* C8H7AsO2 [P21]: rVV10 (remark: without LO-TO splitting) highest zone-center phonon 3136 cm⁻¹
* iron nickel silicide Fe5Ni6Si [C2/m]: MACE-MPA-0 (machine-learned potential) (remark: without LO-TO splitting) highest zone-center phonon 286 cm⁻¹
* Nb5Co2 intermetallic [I4/mmm]: MACE-MPA-0 (machine-learned potential) (remark: without LO-TO splitting) highest zone-center phonon 237 cm⁻¹
* Cd3BeS2Te2 [Pmm2]: DFT (r2SCAN) (remark: without LO-TO splitting) highest zone-center phonon 453 cm⁻¹
* MgHg4SeTe4 [Imm2]: DFT (PBEsol) (remark: without LO-TO splitting) highest zone-center phonon 261 cm⁻¹
* Al7Bi3As2Sb2 [R3m]: PET-MAD-S 1.6 (machine-learned potential) (remark: without LO-TO splitting) highest zone-center phonon 352 cm⁻¹
* GaAl4N2As3 [I-4m2]: DFT (PBEsol) (remark: without LO-TO splitting) highest zone-center phonon 513 cm⁻¹
* Fe2Pt3Ni3 [Cm]: PET-OMat-S (machine-learned potential) (remark: without LO-TO splitting) highest zone-center phonon 284 cm⁻¹
* CoPt4Cu3 [P3m1]: EAM (force field) (remark: without LO-TO splitting) highest zone-center phonon 262 cm⁻¹
* strontium nickel iodide Sr2NiI [P21/m]: PET-OMat-S (machine-learned potential) (remark: without LO-TO splitting) highest zone-center phonon 189 cm⁻¹
* YHfIr2 intermetallic [P4/mmm]: MACE-MPA-0 (machine-learned potential) (remark: without LO-TO splitting) highest zone-center phonon 171 cm⁻¹
* Ti2Ag5 intermetallic [R-3m]: EAM (force field) (remark: without LO-TO splitting) highest zone-center phonon 257 cm⁻¹
* C4H10N2S4 [P21/c], at 8 GPa: PET-OMAD-S+D3(BJ) (machine-learned potential) (remark: without LO-TO splitting) highest zone-center phonon 3206 cm⁻¹
* tantalum tungsten nitride TaWN2 [P-6m2]: DFT (r2SCAN) (remark: without LO-TO splitting) highest zone-center phonon 554 cm⁻¹
* rubidium potassium sodium phosphide RbKNaP [P63mc]: PET-MAD-S 1.6 (machine-learned potential) (remark: without LO-TO splitting) highest zone-center phonon 181 cm⁻¹
* PtCuGaIn intermetallic [F-43m]: MACE-MPA-0 (machine-learned potential) (remark: without LO-TO splitting) highest zone-center phonon 151 cm⁻¹